## gas-phase dissociation BH2(OiPr)⁺ → BH(OiPr) + H⁺
ωB97M-V//ωB97X-D3(BJ) results
remark: not checked against measurements
dissociation energy D_0: 7.96 eV

## hydroxylated monoclinic ZrO2 (-111) surface with a bridging OH density of 4.5 nm⁻², reaction O-[C3H9Si]* + Ru(EtCp)2 → O-Ru(EtCp)* + [C3H9Si]EtCp (Ru(EtCp)2 = bis(ethylcyclopentadienyl)ruthenium) at a full inhibitor layer of (dimethylamino)trimethylsilane (bound by SiMe3(NMe2) + H* → SiC3H9* + C2H7N; 3.0 per nm²), 1.33 nm² cell, gas at 10 Pa
transition-state theory on HSE06-D3(BJ)//r2SCAN+rVV10 results
remark: not checked against measurements; from a constrained structure, not a true saddle; the final products' energy is unknown; with estimated vibrations
log10(r_net / s⁻¹) per site at 150 °C, competing reactions neglected: -72.5
log10(r_net / s⁻¹) per site at 250 °C, competing reactions neglected: -59.0
log10(r_net / s⁻¹) per site at 350 °C, competing reactions neglected: -49.8

## the Σ3 (22-1)/(001)[1-10] asymmetric tilt grain boundary in fluorite CoSi2
r2SCAN meta-GGA results
remark: may include another fault beside the boundary; a lower structure may exist
radius of the largest empty sphere, measured to the nearest atom center: 2.31 Å

## Mo at an W site in a-W36Si14N50, mean over sites
RPBE on r2SCAN geometries results
remark: not checked against measurements; a learned potential made the glass; some hops don't start from their lowest state; sites were chosen for an easy hop of the host's atom
binding energy to a neighboring W vacancy (positive = attractive): -0.14 eV
migration barrier into a neighboring W vacancy: 1.13 eV
vacancy-hop activation energy relative to W self-diffusion (migration barrier difference minus binding energy): -0.10 eV